First-principles data

When the aqueous [GeF2(OH)3]⁻ ion (trigonal bipyramidal, singlet) is calculated with B3LYP-D4/C-PCM with no outer waters, the maximum harmonic vibrational wavenumber is 3790 cm⁻¹.